Compound, Case, Functional, Valence band maximum below the vacuum level [eV]
PbZrF6, "(110) film, about 9 Å thick, with Br for the outermost F", DFT-r2SCAN, 7.46